DFT results

Within r2SCAN, the (110) surface of BaPdIn in P213 (10.1 Å film) is found to have an average nearest-neighbor distance of 2.807 Å, a slab thickness between the outermost nuclei of 8.880 Å and a minimum interatomic distance of 2.602 Å.

Within HSE06, Hf substituting for Ca in SrCa2Pt9 in C2/m (1 in 6) is found to have a substitution energy of 0.5 eV.

The Nb_Ti defect in TiAl₇ in C2/m (1-in-9 replacement) was studied in MVS (remark: doubtful), where its D(E) averaged from about 0.4 eV below to about 0.4 eV above EF equals 0.438 states/eV per atom.

Within r2SCAN, the neutral V_F defect in SrPdF₆ in R3̄ (relative to the pure elements, supercell of 32 atoms) is found to have an E_f of 2.6 eV.

Within evGW0@r²SCAN, ordered Rb₂Se₀.₅Te₀.₅ in R3̄m is found to have a calculated widest band gap in the vicinity of the Fermi level of 3.406 eV and a calculated energy gap between occupied and unoccupied states of 3.406 eV.

The Ag_Mg defect in Mg₄Pd₃In in P4/mmm (1-in-16 replacement) was studied in PBEsol, where its substitution energy equals 0.6 eV.

The (0001) surface plane of NbRu₃ in P6₃/mmc (8.7 Å slab) was studied in SevenNet-l3i5 (machine-learned potential), where its surface energy equals 1.8 J/m2.

The (1 0 1) surface plane of Cs₂TeCl₄I₂ in I4/mmm (18.8 Å slab) was studied in optPBE-vdW (remark: doubtful: it includes the strain energy of another functional's geometry), where its surface energy equals 0.2 J/m2.

The (010) surface of Hf4NbC2N3 in Cm (9.0 Å film) was studied in HSE12s, where its calculated Eg equals 0.0 eV.

CuHgF₅ in P1̄ was studied in r2SCAN, where its maximum site-projected spin moment equals 1.056 μ_B.

The neutral Cr_Pt defect (site 3 of 5) in MoCrPt₁₄ in P4/mmm (relative to the pure elements, supercell of 32 atoms) was studied in PBEsol, where its E_f equals -0.4 eV.

Within vdW-DF3-opt1, Nb₂WSi₂ in P4/mbm is found to have a calculated Eg of 0.0 eV.